Simulation summary

We ran PBEsol on Laᵢ⁰ in La₆ZrO₁₂ (R-3) (38-atom supercell, referenced to the pure elements) and found that its ΔEf is -7.44 eV.
When Cᵢ⁰ in palladium(III) oxide (Cmmm) (30-atom supercell, Pd-rich conditions) is calculated with optB88-vdW (remark: doubtful: it includes the strain energy of another functional's geometry), the ΔEf is 2.13 eV.
When Rh_Zn⁰ in MgRh₄ZnGa₂ (P4/mmm) (32-atom supercell, referenced to the pure elements) is calculated with HSE06 (remark: doubtful: it includes the strain energy of another functional's geometry), the ΔEf is 1.88 eV.
When Si_Ge⁰ (site 2 of 4) in ordered Sn₀.₁₂₅Ge₀.₇₅Si₀.₁₂₅ (Amm2) (32-atom supercell, referenced to the pure elements) is calculated with PET-OMat-S (machine-learned potential), the ΔEf is 0.09 eV.
We ran r2SCAN+SOC on a neutral Mo vacancy (site 3 of 4) in W5Mo7 (P2/m) (24-atom cell, Mo-rich) (remark: doubtful: it includes the strain energy of another functional's geometry) and found that its ΔEf is 3.37 eV.
We ran vdW-DF-cx on a neutral Al vacancy (site 2 of 5) in Y2CuAl7 (P4mm) (30-atom cell, from the pure elements) (remark: doubtful: it includes the strain energy of another functional's geometry) and found that its ΔEf is 0.20 eV.
When a neutral Se-on-Te antisite (site 1 of 2) in La8Bi3Te4Se (R-3m) (32-atom cell, from the pure elements) is calculated with PBEsol, the ΔEf is -0.36 eV.
We ran r2SCAN+D3(BJ) on Va_Mo⁰ in WMo₂S₆ (Cm) (36-atom supercell, referenced to the pure elements) and found that its ΔEf is 7.28 eV.
We ran HSE06 on Va_Bi⁰ in ScBi₂S₄Br (C2/m) (48-atom supercell, referenced to the pure elements) and found that its ΔEf is 4.34 eV.
When Va_F⁰ (site 6 of 6) in TlHSnF₆ (P1) (36-atom supercell, referenced to the pure elements) is calculated with LDA (remark: doubtful: it includes the strain energy of another functional's geometry), the ΔEf is 4.06 eV.
When Va_Cs⁰ in ordered Cs₀.₅Rb₀.₅C (Pnma) (32-atom supercell, referenced to the pure elements) is calculated with r²SCAN, the ΔEf is 3.02 eV.
We ran r2SCAN+rVV10+SOC on Va_Cu⁰ (13-fold site) in ordered Hf₀.₅Ti₁.₅Cu (P4mm) (24-atom supercell, referenced to the pure elements) and found that its ΔEf is 1.51 eV.
When Va_Se⁰ (site 7 of 7) in Ta₂W₂SSe₇ (Pm) (24-atom supercell, referenced to the pure elements) is calculated with r2SCAN+rVV10, the ΔEf is 3.44 eV.
When Sb_V⁰ in NbVGe₂Sb₂ (P4mm) (24-atom supercell, referenced to the pure elements) is calculated with LDA (remark: doubtful: it includes the strain energy of another functional's geometry), the ΔEf is 3.66 eV.
When Va_Sr⁰ (site 1 of 2) in Sr₈AuP₅ (I-4) (28-atom supercell, referenced to the pure elements) is calculated with MS1 (remark: doubtful: it includes the strain energy of another functional's geometry), the ΔEf is 3.82 eV.
When Va_In⁰ (5-fold site) in Cd₂In₂O₅ (R3m) (36-atom supercell, referenced to the pure elements) is calculated with r²SCAN, the ΔEf is 8.61 eV.
We ran r2SCAN+SOC on W_Mg⁰ in Mg₂WPd₉ (P4/mmm) (48-atom supercell, referenced to the pure elements) (remark: doubtful: it includes the strain energy of another functional's geometry) and found that its ΔEf is 1.21 eV.
We ran PBEsol on Va_N⁰ (next to 3 Nb and 3 Zr) in HfZrNb₂N₄ (P-6m2) (32-atom supercell, referenced to the pure elements) and found that its ΔEf is 3.19 eV.
When In_Ag⁰ (10-fold site) in Au₃Ag₂In₄ (P3m1) (36-atom supercell, referenced to the pure elements) is calculated with r2SCAN+SOC (remark: doubtful: it includes the strain energy of another functional's geometry), the ΔEf is -0.71 eV.
We ran PBEsol on Nᵢ⁰ in Y₆BiSe₅ (C2/m) (36-atom supercell, referenced to the pure elements) and found that its ΔEf is -1.29 eV.
When Va_N⁰ (next to 2 Ga and 4 Sc) in ordered Sc₀.₇₅Ga₀.₂₅N (C2/m) (32-atom supercell, referenced to the pure elements) is calculated with r2SCAN+D3(BJ), the ΔEf is 3.50 eV.
When Va_N⁰ (site 1 of 2) in ScHf₅N₆ (C2/m) (36-atom supercell, referenced to the pure elements) is calculated with PET-OMat-S (machine-learned potential), the ΔEf is 3.60 eV.
When Va_Cl⁰ in caesium hexachloroosmate (Fm-3m) (36-atom supercell, referenced to the pure elements) is calculated with r²SCAN (remark: doubtful: the cells may differ in a second way, such as a distortion that only some of them made, so their differences needn't come from the stated change), the ΔEf is 2.27 eV.
When Va_Au⁰ in Ca₃LaAu₄ (Im-3m) (32-atom supercell, referenced to the pure elements) is calculated with r²SCAN, the ΔEf is 1.59 eV.
We ran MACE-MPA-0 (machine-learned potential) on Va_Lu⁰ in Lu₂TiO₅ (C2/c) (32-atom supercell, referenced to the pure elements) and found that its ΔEf is 11.68 eV.
We ran HSE06 on Va_Ge⁰ in AgBGeO₄ (I-4) (28-atom supercell, referenced to the pure elements) (remark: doubtful: it includes the strain energy of another functional's geometry) and found that its ΔEf is 9.57 eV.
When Va_B⁰ (next to 1 As and 3 P) in B₃P₂As (P3m1) (24-atom supercell, referenced to the pure elements) is calculated with N12, the ΔEf is 3.42 eV.
We ran SOGGA on Va_Ni⁰ in Ir₃NiB₃ (R-3) (28-atom supercell, referenced to the pure elements) (remark: doubtful: it includes the strain energy of another functional's geometry) and found that its ΔEf is 2.14 eV.
We ran SOGGA11 on Mo_Pt⁰ in Mo₂CrPtN (P4/mmm) (30-atom supercell, referenced to the pure elements) (remark: doubtful: it includes the strain energy of another functional's geometry) and found that its ΔEf is 0.89 eV.
We ran rev-vdW-DF2 on a neutral Al vacancy (site 4 of 5) in La2AgAl7 (P4mm) (40-atom cell, from the pure elements) (remark: doubtful: it includes the strain energy of another functional's geometry) and found that its ΔEf is 1.06 eV.
We ran PBEsol on a neutral As interstitial in Ga2Al2BAs5 (R3m) (40-atom cell, from the pure elements) (remark: doubtful) and found that its ΔEf is 0.98 eV.
When a neutral In-on-Sb antisite (site 3 of 4) in In5AsSb4 (Cm) (30-atom cell, from the pure elements) is calculated with PBEsol (remark: doubtful), the ΔEf is 1.30 eV.